Computed values

When Sc2Au2Tl [P4/mbm] is calculated with r²SCAN+rVV10, the cell volume per atom is 20.2 A^3/atom.
When the (010) surface of CaAl2O4 [P21/m] is calculated with HSE06, as a correction to r²SCAN+rVV10 (remark: about 0.4 eV more on a face of like energy), the IP (HSE06) is 6.31 eV and the depth of the HSE06 conduction band minimum below the vacuum level is -0.66 eV.
We ran r²SCAN+rVV10 on Pd4GeSb [Pnma] and found that its cell volume per atom is 16.1 A^3/atom.
When ScInTe3 [R3m] is calculated with r²SCAN, the D_calc is 5.29 g/cc, the signed distance to the hull of all other phases (positive above) is 11 meV atom⁻¹ and the cohesive energy (E_coh) is 3.59 eV atom⁻¹.